Calculated properties

According to r2SCAN molecular dynamics, one impact of a neutral 25 eV Ar atom on single-layer WS2 (incident along the normal, aimed at a point 0.1 Å from the middle of the widest gap between the top atoms, on a line that passes 1.73 Å from S at the top and 1.87 Å from S at the top, slab at 0 K, depths below the host's highest atom, negative above it) (remark: one trajectory, not a mean) has a projectile depth position (t = 80.7 fs) of 0.28 angstrom, a projectile depth position (t = 164.4 fs) of -0.32 angstrom, a projectile depth position (t = 195.8 fs) of -1.65 angstrom, a projectile depth position (t = 204.8 fs) of -2.31 angstrom and a projectile depth position (t = 222.1 fs) of -3.61 angstrom.
According to r2SCAN molecular dynamics, one impact of a neutral 75 eV Ar atom on bare Ru(0001) (incident along the normal, aimed at a point 0.1 Å from the middle of the widest gap between the top atoms, on a line that passes 1.46 Å from Ru at the top and 1.58 Å from Ru at the top, slab at 0 K, depths below the host's highest atom, negative above it) (remark: one trajectory, not a mean) has a projectile depth position (t = 0.7 fs) of -3.87 angstrom, a projectile depth position (t = 4.1 fs) of -3.22 angstrom, a projectile depth position (t = 7.5 fs) of -2.57 angstrom, a projectile depth position (t = 10.9 fs) of -1.92 angstrom, a projectile depth position (t = 14.4 fs) of -1.27 angstrom and a projectile depth position (t = 18.2 fs) of -0.63 angstrom.
At the r2SCAN molecular dynamics level, one impact of a neutral 50 eV Ar atom on bare Si(100), with buckled dimers (p(2×2)) (incident along the normal, on a line that passes 1.31 Å from Si 0.7 Å below the top and 0.90 Å from Si 1.4 Å below the top, slab at 0 K, at the moment of the greatest force on the projectile) (remark: the slab is thin for this impact; one trajectory, not a mean) shows a depth of the incident particle beneath the highest host atom (negative when above) of 0.52 angstrom.
According to r2SCAN molecular dynamics, one impact of a neutral 15 eV Ar atom on Mo(110), with half a layer of O in threefold hollows (2×1) (incident along the normal, on a line that passes 0.97 Å from Mo 0.1 Å below the top and 1.70 Å from Mo at the top, slab at 0 K, depths below the host's highest atom, negative above it) (remark: one trajectory, not a mean) has a projectile depth position (t = 1.3 fs) of -4.01 angstrom, a projectile depth position (t = 8.9 fs) of -3.36 angstrom, a projectile depth position (t = 16.6 fs) of -2.71 angstrom, a projectile depth position (t = 24.4 fs) of -2.06 angstrom, a projectile depth position (t = 33 fs) of -1.43 angstrom and a projectile depth position (t = 37.4 fs) of -1.22 angstrom.
According to r2SCAN molecular dynamics, one impact of a neutral 50 eV Ar atom on β-phase Si3N4(0001) bearing NH2 and NH at 6.0 and 6.0 per nm², after addition of HCl at 5.3 per nm² (incident along the normal, aimed at a point 0.1 Å from the highest Si atom, on a line that passes 1.22 Å from H 4.1 Å above the top and 0.33 Å from H 3.1 Å above the top, slab at 0 K, depths below the host's highest atom, negative above it) (remark: one trajectory, not a mean) has a projectile depth position (t = 0.8 fs) of -6.81 angstrom, a projectile depth position (t = 5 fs) of -6.16 angstrom, a projectile depth position (t = 9.2 fs) of -5.51 angstrom, a projectile depth position (t = 13.4 fs) of -4.87 angstrom, a projectile depth position (t = 17.7 fs) of -4.26 angstrom and a projectile depth position (t = 18.6 fs) of -4.15 angstrom.